First-principles data

r²SCAN run on a-InGaZnO4 (cooling rate 3 K/ps), Ga atom (bonded to 4 O; 3.95 Å from the defect) at an O vacancy holding one H (charge -1; as H on metal; the missing O was bonded to 2 Ga and 1 Zn; nearest metals Zn at 1.4 Å, Ga at 1.4 Å, Ga at 2.0 Å, Zn at 3.4 Å and Zn at 3.7 Å) (remark: such values missed their lab check; a learned potential made the glass; it may ionize in a larger cell; metals trap two of the electrons, and in HSE06 such forms are almost never as stable as charge +1) finished: ⁷¹Ga quadrupole coupling constant (C_Q) = -8.9 MHz, electric-field-gradient (EFG) asymmetry η = 0.37